| compound | symmetry | theory | remark | result |
|---|---|---|---|---|
| trigonal Sc$_{2}$Zn$_{4}$Cu$_{4}$S$_{9}$ | No. 156 | r²SCAN | - | net magnetic moment 0.00 μB per atom |
| trigonal BiSrAsO$_{6}$ | No. 149 | r²SCAN | - | density 6.06 g/cm³; energy above competing phases 115 meV/atom; cohesive energy 4.35 eV/atom |
| orthorhombic ThNa$_{2}$As$_{2}$ | No. 62 | r²SCAN | - | net magnetic moment 0.00 μB per atom |
| tetragonal Mo$_{9}$Ge | No. 129 | r²SCAN | - | volume 15.5 Å³ per atom |
| (10$\bar{1}$2)-oriented hexagonal AuLaGe surface | No. 186 | PBE | - | surface energy 0.87 J/m² |
| SmOsIrP2 | P4/nmm | r²SCAN | 4f moments left out | net magnetic moment 0.00 μB per atom |
| TaC on 2.1 nm HfO2 and 0.5 nm SiO2, oxygen plane with 3 N, contact plane with 3 Ru | - | PBE | - | work of separation 5.46 J/m² |
| H2P–Si–Si–OH dimers at +0.5% strain | - | VASP (PBE, half hole) | - | O 1s shift -0.10 eV; Si 2p shift of the left atom 0.23 eV |
| (001)-oriented orthorhombic CoLa$_{2}$Ge surface | No. 59 | PET-MAD (on structures that it relaxed, not DFT) | - | barrier to splitting gaseous NH3 by a learned potential, which relaxed the structures 0.13 eV; barrier to splitting adsorbed NH3 by a learned potential, which relaxed the structures 0.78 eV |
| (110)-oriented cubic SnSc$_{3}$N surface | No. 221 | r²SCAN | - | surface energy 1.53 J/m² |
| H–Si(NH)–O–Si–Cl dimers | - | PBE | - | strain and crowding energy 0.99 eV per dimer; ionisation energy 5.15 eV |
| (001)-oriented tetragonal ZrLaAs surface | No. 139 | PET-MAD (on structures that it relaxed, not DFT) | - | barrier to splitting gaseous N2 by a learned potential, which relaxed the structures 1.89 eV; barrier to splitting adsorbed N2 by a learned potential, which relaxed the structures 2.71 eV |